Mn6Sn2B (space group Fm-3m) was studied in r²SCAN, where its net magnetization equals 0.00 μB per atom.

ThCr2Si2-type Co2SmSi2 was studied in r²SCAN, from the Fermi surface, where its average Drude plasma frequency equals 4.07 eV.

Within r²SCANh, mullite-type Ga4Bi2O9 is found to have an E_f of -1.85 eV atom⁻¹.

HfZrN2Cl2 (space group R3m) was studied in r²SCAN, where its net magnetization equals 0.00 μB per atom.

CuCsTeS7 (space group P21) was studied in r²SCAN+rVV10, where its net magnetization equals 0.00 μB per atom.

The (101) surface of Pb2P2S6 (space group P21/c) was studied in r²SCAN, where its surface energy γ equals 0.16 J/m².

Within r²SCAN, Hf4KRbSb4ON (space group P4/mmm) is found to have a volumetric mass density of 7.12 g/cc, a signed distance to the hull of all other phases (positive above) of 30 meV/atom, an E_coh per atom of 4.94 eV atom⁻¹ and an electronic density of states at the Fermi level N(EF) of 0.22 per eV per atom.

Within r²SCAN+rVV10, Hf4CsSi6Te2 (space group Cmmm) is found to have a net magnetization of 0.00 μB per atom.

Within r²SCAN, Hf2BO8P (space group I-4) is found to have a compression modulus of 267 GPa.

RbCa2Mo2O8(OH)·H2O (space group Cc) was studied in r²SCAN, where its hole polaron level above the VBM equals 3.05 eV, its energy gain upon hole self-trapping equals 1.42 eV and its energy level above the VBM of a hole self-trapped on O equals 3.05 eV.

Within r²SCAN, the (01-15) surface of CuBe3 (space group R3m) is found to have a surface energy γ of 2.49 J/m².

Cu2La2Ge2NH (space group P-4m2) was studied in r²SCAN, where its E_f equals -0.69 eV atom⁻¹.

CdHgPt (space group P-62m) was studied in r²SCAN, where its net magnetization equals 0.00 μB per atom.

NaCaIr2O6 (space group Pmmn) was studied in r²SCAN, where its volume equals 11.3 Å³ per atom.

Ag3PbZn4In(AsO4)6 (space group C2) was studied in HSE, where its theoretical lowest direct bandgap equals 1.36 eV and its theoretical SOC-corrected band gap equals 1.27 eV.

a (001)-oriented Pt2NiHf3 surface (space group Cmcm) (spin polarisation off) was studied in r²SCAN, where its surface energy γ equals 1.94 J/m².

Ti9Al2Ni4O25 (space group P21) was studied in r²SCAN+U, where its shear elastic modulus equals 78 GPa and its E equals 206 GPa.

Within r²SCAN, Mg3HgS4O16 (space group P-4m2) is found to have a volumetric mass density of 4.13 g/cc, a signed distance to the hull of all other phases (positive above) of 108 meV/atom and an E_coh per atom of 4.39 eV atom⁻¹.

MnZr2Sb3 (space group P-4m2) was studied in r²SCAN, where its E_f equals -0.53 eV atom⁻¹.

Within r²SCAN, InNi2Li2O5 (space group C2/m) is found to have a net magnetization of 0.30 μB per atom.

Ir3Pt2Pb2Sn4 (space group P-3m1) was studied in r²SCAN, where its volumetric mass density equals 13.01 g/cc, its signed distance to the hull of all other phases (positive above) equals 55 meV/atom, its E_coh per atom equals 4.92 eV atom⁻¹ and its electronic density of states at the Fermi level N(EF) equals 0.47 per eV per atom.

Within r²SCAN, NaCu3O4 (space group Pmmm) is found to have a theoretical band gap of 0.00 eV.

Within r²SCAN, AlCoYLaO6 (space group Pc) is found to have a volume of 10.6 Å³ per atom.

Within r²SCAN+U, La7BiNi8O16(O2)8 (space group P1) is found to have an E_f of -1.76 eV atom⁻¹.

Within r²SCAN, Nb2Y5O12 (space group C2/m) is found to have a shear elastic modulus of 73 GPa and an E of 189 GPa.

Within r²SCAN, Ti2ZrScMgN5 (space group R3m) is found to have a volumetric mass density of 5.14 g/cc, a signed distance to the hull of all other phases (positive above) of 47 meV/atom, an E_coh per atom of 6.30 eV atom⁻¹ and an electronic density of states at the Fermi level N(EF) of 0.27 per eV per atom.

a (001)-oriented Ta2SrBaO4N2 surface (space group Pmma) was studied in r²SCAN+rVV10 (remark: the crystal distorts in a learned potential), where its semi-local DFT ionization potential (IP) equals 4.79 eV and its EA (semi-local DFT) equals 3.78 eV.

Within G0W0@r²SCAN (with r²SCAN's spin-orbit coupling added), HfNa2Te3 (space group C2/c) is found to have a theoretical direct bandgap Eg,dir (G0W0 with SOC) of 2.08 eV and a theoretical direct QP gap minus fundamental QP gap (G_0W_0, SOC included) of 0.35 eV.

Within r²SCAN, V2ScO4 (space group P31) (remark: the magnetic order is undecided) is found to have a net magnetization of 0.14 μB per atom.

Within HSE, Al16Ga8In7AuO48 (space group P2) is found to have a theoretical band gap of 2.40 eV.

NdAsO4 (space group P21/c) was studied in PBE0 (remark: 4f moments left out), where its net magnetization equals 0.00 μB per atom.

Within r²SCAN, a (100)-oriented antiperovskite BiMg3N surface is found to have a surface energy γ of 0.91 J/m².